First-principles data

crystal  case  theory  remark  (+/0) level relative to the valence band maximum [eV]
an extra Rb atom in porous organosilicate glass (SiCOH) with two methyl groups to three Si  mean over cells' lowest sites  HSE06 on r²SCAN geometries  not checked against measurements; the glass is a bond-switching model; charge or spin leaves the guest in some cells; an electronic state is unsure  6.04